Computed values

cubic potassium aluminate(111) slab, atoms: as cut
functional: r2SCAN+rVV10
ionization potential (semilocal DFT): 5.52 eV
CBM depth below vacuum (semi-local functional): 1.85 eV